Computed values

crystal & symmetry & case & method & result \\
\hline
SnSi5C6 & #156 & - & RPBE & mh* (harmonic average over directions) 0.592 mₑ \\
Co4RuSi10 & #12 & 2 GPa & PBE & longest Si bond length in the first coordination shell 2.853 angstrom; ΔV/V0 -1.142 % \\